Sc5HfN4 (C2/m)
functional: DFT-r2SCAN
V/N: 14 Å^3/atom

ThPSe (P4/nmm)
functional: DFT-r2SCAN
bulk modulus B0: 93 GPa

LiHg2AlTe4 (Pmn21)
functional: r2SCAN+rVV10
magnetic moment: 0.0 μB per atom

Zn3BeTe4 (I-42m)
functional: r2SCAN+rVV10
E_form: -0.5 eV per atom

wurtzite LiBr, (10-10) face
functional: DD-RSH-CAM, as a correction to r2SCAN+rVV10
electron affinity χ calculated with DD-RSH-CAM: 0.84 eV
DD-RSH-CAM ionization energy (IE) of the lowest-energy facet: 9.17 eV

YZr (Pbcm)
functional: DFT-r2SCAN
magnetic moment: 0.1 μB per atom

Na2AgAlP2 (Ibam)
functional: r2SCAN+rVV10
bulk modulus B0: 51 GPa

Mg2SnGeN4 (Pmn21), As_i defect
functional: the study of a defect (r2SCAN, against HSE06's band edges)
E_f(defect) at EF = (EV + EC)/2 for the most favorable chemical potentials: 5.41 eV
interstitial formation energy at mid-gap (elemental reference): 5.13 eV

Fe3Pt4Al (P4/mmm)
functional: DFT-r2SCAN
V/N: 14 Å^3/atom

ScZr2Si2 (P4/mbm), (201) face
functional: r2SCAN+rVV10
E_vac − EF: 4.1 eV

Ca2CdSe3 (C2/c)
functional: r2SCAN+rVV10
bulk modulus B0: 59 GPa

Sc2Si2O7 (P21/m), (010) face
functional: r2SCAN+rVV10
surface energy γ: 1.5 J/m2

Hf7Sn8SiO32 (Fmmm)
functional: r2SCANh
computed bandgap: 4.0 eV

TiZnAl2 (P4/mmm), (100) face
functional: DFT-r2SCAN
surface energy γ: 1.8 J/m2

AgAuS2 (C2/m)
functional: vdW-DF3-opt2
E_form: -0.1 eV per atom

La7Pb3O2 (Cmmm), (010) surface
functional: DFT-r2SCAN
surface energy γ: 0.5 J/m2